crystal  space group  system  functional  remark  unrelaxed work of separation (both surfaces combined) [J/m^2]  critical stress σ_c for rigid cleavage, estimated at the r²SCAN peak-stress opening [GPa]
TaP  I41md  cleavage on the (100) plane, NbAs-type structure, a cut that shares one atomic plane's atoms between the two sides, with P outermost on one side and Ta and P on the other  RPBE on rescaled r2SCAN geometries  not checked against measurements  5.50  38.6